Calculated properties

Task: estimate the ωB97X-D3(BJ) result for the product complex of the gas-phase protolysis IrCp(CO)2 + HCl → IrCl(CO)2 + CpH (singlet).
Answer: entropy difference ΔS vs. free reactants (298 K, 1 bar) -134.0 J/(mol K) and total Hirshfeld charge of the reactant 1 fragment 0.24 e

Task: estimate the PBE0-D3(BJ)//ωB97X-D3(BJ) result for the gas-phase dissociative ionization e⁻ + i-C3F7 → CF3CF + CF3⁺ + 2 e⁻ (parent molecule: heptafluoroisopropyl radical) (remark: not checked against measurements).
Answer: thermochemical threshold at 0 K 12.98 eV

Q: What does r2SCAN+rVV10 give for tricarbonyl(2,3-dimethylbutadiene)ruthenium adsorbed on TiN(111), with a full layer of O in the places of the next N (coverage 1.08 per nm², intact) (remark: not checked against measurements; an idealized termination)?
A: The adsorption energy (negative if bound) is -0.65 eV.

Q: What does scalar-relativistic r2SCAN give for an isolated pair of neutral C and N atoms (lowest electronic state found, classical scattering by the repulsive part of the potential, by centre-of-mass energy) (remark: not checked against measurements)?
A: The momentum-transport cross section for collisions at 100 eV is 1.13 Å², the momentum-transport cross section for collisions at 300 eV is 0.580 Å², the momentum-transport cross section for collisions at 1000 eV is 0.204 Å² and the momentum-transport cross section for collisions at 3000 eV is 0.0664 Å².

Task: estimate the DFT-HSE06 result for HfO₂ in the tetragonal P42/nmc structure with Gd replacing 6.25% of the cations and F replacing 3.12% of the anions (stress-free, one quasi-random Hf30Gd2O62F2 cell) (remark: the same calculation in r2SCAN+rVV10 missed its lab check; the tetragonal cell is distorted, and is tetragonal only on average).
Answer: εr^S (static, mean) 30.5, lowest principal static dielectric constant at constant strain 18.5, ε2^S (static, ε1^S ≤ ε2^S ≤ ε3^S, principal values) 33.4 and highest principal static k value at fixed strain 39.7

Task: estimate the r2SCAN ΔSCF on r2SCAN+rVV10 geometries result for a C atom (bonded to H, C and S, and to Si of the surface; one of 2 alike) of intact adsorbed thiophene on clean CoSi₂(111) surface with Si–Co–Si trilayer termination (coverage 0.91 per nm²) (remark: not checked against measurements).
Answer: core-level C 1s binding-energy shift (relative to C bonded to H, C and S in gaseous thiophene, after adding the adsorbate-free surface's work function) -0.92 eV, initial-state part of the C 1s shift (relative to C bonded to H, C and S in gaseous thiophene, after adding the adsorbate-free surface's work function) 1.74 eV and final-state (screening) part of the C 1s shift (relative to C bonded to H, C and S in gaseous thiophene, after adding the adsorbate-free surface's work function) -2.66 eV

Task: estimate the optB88-vdW//rev-vdW-DF2 result for the reaction NH3* + Cl* → NH2* + HCl* on Si-terminated C54-TiSi2(111) (remark: not checked against measurements).
Answer: energy change of the surface reaction, each species adsorbed on its own 0.71 eV

Task: estimate the DFT-r2SCAN result for cobalt incorporated on the nickel sublattice in NiAl (Pm3̄m) (remark: not checked against measurements).
Answer: heat of solution of cobalt (references: bulk Co and bulk Ni) 0.29 eV

Q: What does LC-ωPBE-D3(BJ)/SMD//B3LYP-D4 with no outer waters and a literature proton hydration energy give for the aqueous equilibrium [Ga(C6H5N3)(H2O)5]³⁺ ⇌ [Ga(C6H5N3)(OH)(H2O)4]²⁺ + H⁺ (ligand, in any protonation state: benzotriazole) (remark: the same calculation in ωB97M-V/SMD missed its lab check; the method's mean absolute error on like measurements is 4.1 log units)?
A: The acid ionization constant (pK_a) at 25 °C is -1.1.

Task: estimate the DFT-HSE06 result for interstitial H near the interface of HfO2/SiO2 on Si(001) (0.2 Å into the amorphous SiO2 from interface 1, the upper (001) face of Si against SiO2, bonded to 2 Si at charge +1, bonded to 1 Si at charge -1) (remark: one site in one model; a metastable level; its depth differs with its charge; this method missed its lab check; includes rebonding).
Answer: ε_vert(0→+1) − EV(Si) 0.20 eV, reorganisation energy released in charge state +1 after vertical charge transition from 0 0.59 eV and ΔQ (+1/0) 9.7 amu^½ Å

Q: What does rev-vdW-DF2//r2SCAN+rVV10 give for the reaction N-H* + MoO2Br2 → N-MoOBr2(OH)* on AlN(0001) with 75% of the surface Al atoms bearing NH₂ and 25% bearing NH₃ (1.00 nm² cell) (remark: not checked against measurements; other bonds change too; the polar slab has an unscreened field)?
A: The reaction energy before product desorption, relative to the separated reactants, with the surface annealed is -0.76 eV.

Q: What does optB88-vdW on rev-vdW-DF2 geometries give for an ordered monolayer of the carboxylic acid C13H26O2 (R-COOH → RCOO* + ½ H2, R = dodecyl) on unmodified cobalt (0001) (5.44 molecules per nm², 2 per cell) (remark: not checked against measurements)?
A: The monolayer formation energy per molecule from the uncoated substrate and the vapor (negative values favorable) is -2.47 eV.

Q: What does rev-vdW-DF2 give for loss of one H atom from adsorbed CH₃NH₂ to the surface, forming CH₃NH* and H*, on Al-terminated Al₃Ta(110) (remark: not checked against measurements)?
A: The energy change of the surface reaction, each species adsorbed on its own is -0.19 eV.

Task: estimate the r2SCAN+rVV10 result for the reaction [C4H10O3P]* + Mo(cht)(CO)3 → [C4H10O3P]Mo(cht)(CO)2* + CO (Mo(cht)(CO)3 = tricarbonyl(cycloheptatriene)molybdenum) at a full inhibitor layer of butylphosphonic acid (bound by BuPO3H2 + OH* → PC4H10O3* + H2O; 3.4 per nm²) on amorphous SiO₂ with 4.1×10¹⁴ OH/cm² (1.45 nm² cell) (remark: a spectator ligand has slipped on or left its metal; an unconfirmed saddle; one patch of a glass that a learned potential made; the slab has a lower form).
Answer: reacting Mo–O bond distance at the saddle point 2.31 Å and reacting Mo–C bond distance at the saddle point 2.81 Å

Q: What does harmonic transition-state theory on rev-vdW-DF2 give for the surface reaction Al(N(CH₃)₂)(C5H5)* → Al(N(CH₃)₂)* + C5H5* on Al₃Sc(111) (Al/Sc termination) (remark: this method missed its lab check on barriers)?
A: The log10 of the forward rate coefficient in s⁻¹ at 200 °C is 7.5, the log10 of the forward rate coefficient in s⁻¹ at 300 °C is 8.4, the log10 of the forward rate coefficient in s⁻¹ at 400 °C is 9.1 and the lg(k_rev/s⁻¹) at 300 °C, site-normalised, unit coverages is 4.0.

Task: estimate the RPBE//rev-vdW-DF2 result for the reaction 23 Mo(s) + Mo(C6H6)2(g) → 12 Mo2C(s) + 6 H2(g) (remark: this method missed its lab check, putting depositions too far uphill).
Answer: reaction energy from total electronic energies -5.21 eV, reaction free energy ΔG(T = 200 °C, pi = 1 bar for each gas) -9.57 eV, reaction free energy ΔG(T = 300 °C, pi = 1 bar for each gas) -10.14 eV and reaction free energy ΔG(T = 400 °C, pi = 1 bar for each gas) -10.76 eV

Q: What does DFT-r2SCAN give for an O atom (bonded to 3 In and 1 Zn; 3.95 Å from the defect) at interstitial H (charge -1; as a hydroxyl; nearest metals Zn at 2.3 Å, In at 2.5 Å, Ga at 2.6 Å, In at 2.8 Å and In at 3.4 Å) in a-InGaZnO (In:Ga:Zn = 3:2:1) (remark: such values missed their lab check; a learned potential made the glass; it may ionize in a larger cell; metals trap two of the electrons, and in HSE06 such forms are almost never as stable as charge +1)?
A: The ¹⁷O quadrupole coupling constant (C_Q) is -1.97 MHz and the EFG asymmetry parameter η is 0.67.

Q: What does scalar-relativistic MP2 give for a free pair of neutral nitrogen and technetium atoms (lowest electronic state found, relative to the separate atoms) (remark: not checked against measurements)?
A: The pair potential V(r) at r = 1.3 Å is -1.239 eV and the pair potential V(r) at r = 1.4 Å is -4.231 eV.

Task: estimate the a mean-field microkinetic model on RPBE//rev-vdW-DF2 (worse than guessing on published processes) result for thermal ALD of NiSi2 on Si-terminated NiSi2(111) from Ni(CO)4, then SiCl4, then H2 (doses: 10 Pa for 2 s then 100 Pa for 10 s then 100 Pa for 10 s, with 5 s purges) (remark: this model missed its lab check; growth from the precursor alone may be false; the model has no sink for the precursor's carbon, so any that stays limits growth; saturation is unsure, as dense layers rebuild the surface; no growth of NiSi2; that may be false, as this functional puts deposition too far uphill).
Answer: net number of Ni atoms deposited per unit area per cycle at 100 °C 0.00 atoms/nm², net number of Si atoms deposited per unit area per cycle at 100 °C 0.00 atoms/nm², net number of Ni atoms deposited per unit area per cycle at 200 °C 0.00 atoms/nm², net number of Si atoms deposited per unit area per cycle at 200 °C 0.00 atoms/nm², net number of Ni atoms deposited per unit area per cycle at 300 °C 0.00 atoms/nm² and net number of Si atoms deposited per unit area per cycle at 300 °C 0.00 atoms/nm²

Q: What does DFT-r2SCAN give for SnS-structured monolayer GeS (at +4% strain along the zigzag axis with the other axis held, in a form with the polar displacement turned along the zigzag axis, on the polar form's lattice) (remark: not checked against measurements)?
A: The energy relative to the polar phase is 869.47 meV per 4-atom cell.

Task: estimate the r2SCAN+rVV10//rev-vdW-DF2 result for the MoO(OH) adsorbate on Mo(110) (remark: the same calculation in rev-vdW-DF2 missed its lab check).
Answer: reaction energy of formation from solid molybdenum, gaseous H₂O and gaseous H₂ -1.95 eV

Task: estimate the transition-state theory on rev-vdW-DF2//r2SCAN+rVV10 result for the reaction AlCl3 → AlCl2* + Cl* at a full inhibitor layer of aniline (bound by aniline → C6H6N* + ½ H2; 2.0 per nm²), less one molecule per cell, on bare W(110) slab (1.48 nm² cell, gas at 10 Pa) (remark: not checked against measurements; with estimated vibrations).
Answer: log10 of the forward rate constant from the adsorbed state (s⁻¹) at 250 °C 12.6

Task: estimate the DFT-r2SCAN result for an O atom (bonded to 2 In and 2 Zn; 2.30 Å from the defect) at interstitial H (charge +1; as a hydroxyl; nearest metals Zn at 2.3 Å, Zn at 2.6 Å, Zn at 2.7 Å, In at 2.8 Å and In at 2.8 Å) in a-InGaZnO (In:Ga:Zn = 4:2:3) (remark: not checked against measurements; a learned potential made the glass; without the cell's charged background, about 0.2 eV higher per unit of positive charge; with the core hole its sign may differ).
Answer: initial-state ΔBE(O 1s) vs. the O mean in the defect-free film -0.26 eV and defect-induced initial-state shift in the O 1s binding energy of the same atom 0.22 eV

Task: estimate the PBEsol on HSE06 geometries result for the model's 8 Si atoms bonded to two Ge and two Si in the Si0.75Ge0.25 in a stack of HfO2/SiO2 on Si0.75Ge0.25(001) strained to Si (remark: atoms' shifts narrowly missed their lab check; one small model of the interface; the alloy is an ordered stand-in; the frozen core made Si's shifts 12% too large in test molecules).
Answer: average initial-state Si 2p core-level shift relative to the mean binding energy inside the Si₀.₇₅Ge₀.₂₅ 0.00 eV, initial-state Si 2p XPS shift (minimum, referenced to the average peak position inside the Si₀.₇₅Ge₀.₂₅) -0.15 eV and maximum initial-state Si 2p binding energy shift relative to the average line inside the Si₀.₇₅Ge₀.₂₅ 0.11 eV